Relaxed structures from a DFT study of the reaction Ni(iPr-amd)2* → Ni(CH3CH(CH3)NC(CH3)NC(CH3)CH3)(iPr-amd)* + H* on Al/Ni-terminated NiAl(110) precovered with 8.5 H per nm²

They can include metastable forms and reference structures, such as a clean host or a free molecule. Learned potentials proposed many of the starting structures, and made any amorphous part.

A slab (Al56H14Ni56), relaxed in rev-vdW-DF2 with the first 56 atoms held:
126
Lattice="14.112 0 0 -4.704 11.6418 0 0 0 25" pbc="T T F"
Ni 0 0 6
Ni 7.056 0 6
Al 4.704 0.832 6
Al 11.76 0.832 6
Ni 2.352 1.663 6
Ni 9.408 1.663 6
Al 0 2.495 6
Al 7.056 2.495 6
Ni 4.704 3.326 6
Ni 11.76 3.326 6
Al 2.352 4.158 6
Al 9.408 4.158 6
Ni 0 4.989 6
Ni 7.056 4.989 6
Al -2.352 5.821 6
Al 4.704 5.821 6
Ni 2.352 6.652 6
Ni 9.408 6.652 6
Al 0 7.484 6
Al 7.056 7.484 6
Ni -2.352 8.316 6
Ni 4.704 8.316 6
Al 2.352 9.147 6
Al 9.408 9.147 6
Ni 0 9.979 6
Ni 7.056 9.979 6
Al -2.352 10.81 6
Al 4.704 10.81 6
Ni 3.528 0 8.037
Ni 10.584 0 8.037
Al 1.176 0.832 8.037
Al 8.232 0.832 8.037
Ni 5.88 1.663 8.037
Ni 12.936 1.663 8.037
Al 3.528 2.495 8.037
Al 10.584 2.495 8.037
Ni 1.176 3.326 8.037
Ni 8.232 3.326 8.037
Al -1.176 4.158 8.037
Al 5.88 4.158 8.037
Ni 3.528 4.989 8.037
Ni 10.584 4.989 8.037
Al 1.176 5.821 8.037
Al 8.232 5.821 8.037
Ni -1.176 6.652 8.037
Ni 5.88 6.652 8.037
Al 3.528 7.484 8.037
Al 10.584 7.484 8.037
Ni 1.176 8.316 8.037
Ni 8.232 8.316 8.037
Al -1.176 9.147 8.037
Al 5.88 9.147 8.037
Ni -3.528 9.979 8.037
Ni 3.528 9.979 8.037
Al 1.176 10.81 8.037
Al 8.232 10.81 8.037
Al 0.017 2.511 10.021
Al 7.047 2.499 10.045
Al 2.351 4.169 10.046
Al 4.706 5.822 10.049
Al 2.346 9.151 10.049
Ni 0.001 0.01 10.092
Al 4.7 0.833 10.05
Al 11.748 0.83 10.094
Ni 2.355 1.669 10.106
Ni 9.399 1.674 10.103
Ni 4.696 3.334 10.104
Ni 11.759 3.32 10.126
Al 9.408 4.162 10.052
Ni -0.01 4.993 10.1
Ni 7.058 5 10.109
Al 11.756 5.819 10.055
Ni 2.359 6.659 10.092
Ni 9.414 6.654 10.107
Al -0.001 7.489 10.053
Al 7.062 7.488 10.052
Ni -2.358 8.31 10.109
Ni 4.707 8.315 10.103
Al 9.399 9.158 10.056
Ni -0.008 9.983 10.11
Ni 7.043 9.983 10.106
Al -2.357 10.81 10.052
Al 4.694 10.818 10.059
Ni 2.332 11.636 10.085
Ni 13.067 1.745 12.031
Al 1.183 0.825 12.116
Al 8.175 0.824 12.093
Ni 5.862 1.673 12.112
Al 10.598 2.444 12.14
Al 3.527 2.502 12.108
Ni 1.197 3.338 12.108
Ni 8.233 3.333 12.078
Al -1.164 4.181 12.116
Al 5.888 4.174 12.114
Ni 3.526 4.987 12.115
Ni 10.574 4.972 12.131
Al 1.175 5.832 12.098
Al 8.231 5.833 12.125
Ni -1.186 6.656 12.119
Ni 5.876 6.662 12.119
Al 3.519 7.474 12.101
Al 10.572 7.479 12.128
Ni 1.185 8.323 12.11
Ni 8.225 8.346 12.104
Al -1.178 9.151 12.123
Al 5.883 9.157 12.108
Ni -3.539 9.978 12.111
Ni 3.507 9.965 12.12
Al 1.169 10.818 12.13
Al 8.204 10.874 12.129
Ni -1.176 11.64 12.117
Ni 5.793 11.637 12.192
H 4.537 1.062 13.03
H 6.919 2.699 13.004
H -0.145 2.769 13.044
H 2.527 3.915 13.039
H 9.582 3.866 13.021
H -2.179 5.581 13.037
H 4.522 6.067 13.029
H -0.153 7.706 13.019
H 6.892 7.728 13.024
H 2.523 8.89 13.04
H 9.563 8.932 13.026
H -2.517 11.031 13.024
H 4.869 10.478 13.06
H 10.683 1.079 13.35
